## BaCd3Sn2O8 in Pm
r²SCAN+D3(BJ) results
remark: doubtful: it includes the strain energy of another functional's geometry
mixing energy relative to Ba$_2$SnO$_4$ and Cd$_2$SnO$_4$ in the Pbam structure: 31.48 meV/atom

## Ba$_3$CdSn$_2$O$_8$ in Pm
r²SCAN+D3(BJ) results
remark: doubtful: it includes the strain energy of another functional's geometry
mixing energy relative to Ba$_2$SnO$_4$ and Cd$_2$SnO$_4$ in the Pbam structure: 20.70 meV/atom